Q: What does PBEsol give for CaMn$_{2}$Sb$_{2}$ (space group P2$_{1}$/m)?
A: The average Sb-site bond length (first coordination sphere) is 2.781 Å.